crystal & space group & case & method & remark & result \\
\hline
baddeleyite-type HfO$_{2}$ & - & F$_{\mathrm{O}}$–In$_{\mathrm{Hf}}$, charge state -2, at the O site coordinated by 3 Hf at 2.04–2.14 Å & r²SCAN & such values missed their lab check & initial-state O 1s binding-energy shift from the perfect crystal (one atom 4.1 Å from the defect's centre, the higher in value of 2 sorts there) -0.50 eV \\
ZrHfO$_{4}$ & Pc & Sc$_{\mathrm{Hf}}$–Sc$_{\mathrm{Hf}}$, defect with net charge 0 in the polar orthorhombic polymorph, (001) planes occupied alternately by hafnium and zirconium & r²SCAN & such values missed their lab check & initial-state O 1s binding-energy shift from the perfect crystal (mean over 2 atoms 4.0 Å from the defect's centre, the higher in value of 2 sorts there) -0.10 eV; initial-state O 1s binding-energy shift from the perfect crystal (one atom 4.1 Å from the defect's centre) 0.22 eV \\
monoclinic Ga$_{2}$O$_{3}$ & - & S$_{\mathrm{O}}$–V$_{\mathrm{Ga}}$, -3 charge state, at Ga(4O, d = 1.84–1.87 Å), Ga(4O, d = 1.84–1.87 Å), Ga(4O, d = 1.84–1.87 Å) and O(3Ga, d = 1.84–1.94 Å) sites & r²SCAN & such values missed their lab check & initial-state O 1s binding-energy shift from the perfect crystal (one atom 1.6 Å from the defect's centre, the lower in value of 2 sorts there) -1.45 eV; initial-state O 1s binding-energy shift from the perfect crystal (mean over 2 atoms 1.6 Å from the defect's centre, the higher in value of 2 sorts there) -0.78 eV; initial-state O 1s binding-energy shift from the perfect crystal (one atom 2.5 Å from the defect's centre) -1.48 eV; initial-state O 1s binding-energy shift from the perfect crystal (mean over 2 atoms 2.6 Å from the defect's centre) -1.25 eV; initial-state O 1s binding-energy shift from the perfect crystal (one atom 2.8 Å from the defect's centre) -1.50 eV; initial-state O 1s binding-energy shift from the perfect crystal (one atom 3.4 Å from the defect's centre) -1.53 eV \\
α-Al$_{2}$O$_{3}$ & - & C$_{\mathrm{Al}}$–Zr$_{\mathrm{Al}}$, in the q = +2 charge state & r²SCAN & such values missed their lab check & initial-state O 1s binding-energy shift from the perfect crystal (mean over 3 atoms 1.8 Å from the defect's centre) 0.16 eV; initial-state O 1s binding-energy shift from the perfect crystal (mean over 3 atoms 2.1 Å from the defect's centre) 3.25 eV; initial-state O 1s binding-energy shift from the perfect crystal (mean over 3 atoms 3.3 Å from the defect's centre) 0.56 eV; initial-state O 1s binding-energy shift from the perfect crystal (mean over 3 atoms 4.2 Å from the defect's centre) 0.80 eV; initial-state O 1s binding-energy shift from the perfect crystal (mean over 2 atoms 4.3 Å from the defect's centre) 0.95 eV \\